Computed values

formula	space group	system	functional	remark	result
WMo	P2<sub>1</sub>/m	-	LDA (VWN)	-	density of states within about 0.2 eV of the Fermi energy 0.558 states/eV per atom; average Fermi velocity 7.185 10⁵ m/s
AuCd	P4/mmm	-	DFT-HSE06	doubtful: it relaxed to a cell whose proportions differ from the given one's by over 8%	density of states within about 0.2 eV of the Fermi energy 0.213 states/eV per atom; average Fermi velocity 17.88 10⁵ m/s
CdPt<sub>5</sub>P	P4/mmm	-	optB86b-vdW	-	density of states within about 0.2 eV of the Fermi energy 0.449 states/eV per atom
SnGe7C2	I-4m2	+2% biaxial strain in the (100) plane	DFT-r2SCAN	doubtful	density of states within about 0.2 eV of the Fermi energy 0.175 states/eV per atom
LaScS2	R-3m	on the lattice of LaYS2	SOGGA	-	density of states within about 0.2 eV of the Fermi energy 0.604 states/eV per atom; average Fermi velocity 5.177 10⁵ m/s; directionally averaged bare plasma frequency 4.929 eV; ω<sub>p</sub> (basal plane) 4.691 eV; c-axis Drude plasma frequency 5.375 eV; orientationally averaged ρλ figure of merit 13.43 10⁻¹⁶ Ω m²
Ti<sub>4</sub>SiO	P2/m	-	vdW-DF2	-	density of states within about 0.2 eV of the Fermi energy 0.991 states/eV per atom
In<sub>4</sub>GeS<sub>3</sub>	I4/mmm	-	HSE12	-	density of states within about 0.2 eV of the Fermi energy 0.218 states/eV per atom; Hill-averaged shear modulus G<sub>H</sub> 36.43 GPa; VRH-averaged elastic modulus E 92.91 GPa; elastic constant C<sub>11</sub> 122.5 GPa; elastic constant C<sub>12</sub> 41.23 GPa; elastic constant C<sub>13</sub> 40.76 GPa
beta1-trinickel silicide	-	+6.75% shear, axes [110] and [001]	WC	-	density of states within about 0.2 eV of the Fermi energy 0.546 states/eV per atom; average Fermi velocity 1.549 10⁵ m/s; strain energy 23.18 meV atom⁻¹; shear stress τ 10.99 GPa
InAl3N3P	Amm2	on the lattice of GaAl3N3P	vdW-DF2	-	density of states within about 0.2 eV of the Fermi energy 0.069 states/eV per atom
CaLaCd<sub>2</sub>	Fm-3m	-	HSE12s+SOC	-	density of states within about 0.2 eV of the Fermi energy 0.584 states/eV per atom; average Fermi velocity 5.576 10⁵ m/s
In<sub>2</sub>Al<sub>2</sub>N<sub>3</sub>P	Pmm2	-	r2SCAN+rVV10+SOC	-	density of states within about 0.2 eV of the Fermi energy 0.063 states/eV per atom
L10 ZnPt	-	-	PBEsol+SOC	-	density of states within about 0.2 eV of the Fermi energy 0.226 states/eV per atom
Ti<sub>3</sub>Co	P6<sub>3</sub>/mmc	-	DFT-r2SCAN	-	density of states within about 0.2 eV of the Fermi energy 1.423 states/eV per atom
PtNO2F6	Cmmm	at 1.5 GPa	optPBE-vdW	-	density of states within about 0.2 eV of the Fermi energy 0.691 states/eV per atom; near-E<sub>F</sub> spin polarization -71.71 %; maximum spin magnetic moment on a single atom 0.450 μ_B
Mn<sub>4</sub>STe<sub>3</sub>	R3m	-	DFT (LDA)	not the ground state	density of states within about 0.2 eV of the Fermi energy 0.648 states/eV per atom; near-E<sub>F</sub> spin polarization -64.34 %; maximum spin magnetic moment on a single atom 4.589 μ_B
Sr2Au2NiO2Se2	I4/mmm	on the lattice of Sr2Ag2NiO2Se2	DFT-PBEsol	-	density of states within about 0.2 eV of the Fermi energy 0.559 states/eV per atom; near-E<sub>F</sub> spin polarization -49.84 %; maximum spin magnetic moment on a single atom 0.488 μ_B